Simulation summary

crystal & space group & theory & shear modulus G [GPa] & Young's modulus of elasticity [GPa] & Poisson's ratio & density [g/cm³] & bulk modulus [GPa] & AU \\
\hline
MnMg₂CaS₄ & #139 & r2SCAN & 48.5 & 120 & 0.23 & 2.97 & 74.1 & 0.03 \\